Calculated properties

We ran DFT (r2SCAN) on monoclinic Co2 Sc1 Ti4 Y1 (Pm) (at 5 gigapascals) and found that its volume is 17.0 Å³ per atom.
We ran DFT (PBEsol) on orthorhombic GaSb (gallium antimonide) (Cmcm) and found that its density of states within about 0.2 eV of the Fermi level is 0.351 states/eV per atom, its mean Fermi velocity is 10.87 10⁵ m/s and its energy relative to the wurtzite structure is 108.8 meV/atom.
When Mg2Ge3ZnS6 (P2/m) (at 6 GPa) is calculated with DFT (r2SCAN), the volume is 17.1 Å³ per atom.
We ran DFT (PBEsol) on rhombohedral Ba3 O9 Sc4 (R$\bar{3}$) ((0001) biaxial strain, ε = -2%) and found that its lattice constant a is 5.642 Å, its lattice constant c is 23.93 Å, its density is 5.558 g/cm³ and its strain normal to the (0001) plane is 0.989 %.